SrTi<sub>3</sub>O<sub>4</sub> (space group P2<sub>1</sub>) | r2SCAN+U | magnetic moment: 0.00 μB per atom